Simulation summary

With r2SCAN meta-GGA, we obtain for LiMnPdSi (F-43m) an enthalpy of formation of -0.47 eV/atom.
Calculations on monoclinic Y2NiGe2 (#12) with DFT (PBEsol) yield a cell volume per atom of 19.2 Å^3/atom.
Calculations on tetragonal GaSbO4 (gallium antimonate) (#109) with HSE06 hybrid DFT yield a theoretical band-gap energy of 2.84 eV.
Calculations on BeMnSiO4 (P21) with r2SCAN+U yield a density ρ of 3.42 g/cm³ and a decomposition energy (negative if stable) of 33 meV per atom.
Calculations on LiMgPdSb (F-43m) with HSE06 hybrid DFT yield a density ρ of 6.30 g/cm³ and a decomposition energy (negative if stable) of 50 meV per atom.
With DFT (PBE), we obtain for orthorhombic Ni2Hf3Ta2O13 (#25) a magnetic moment of 0.00 Bohr magnetons per atom.
Calculations on Zn8(ClO4)(NO3)15 (R3) with r2SCAN+rVV10 yield a density ρ of 2.99 g/cm³.
Calculations on Li2CoF4 (Cmmm) with r2SCAN+rVV10 yield a theoretical smallest direct band-gap energy E_g,dir of 1.45 eV.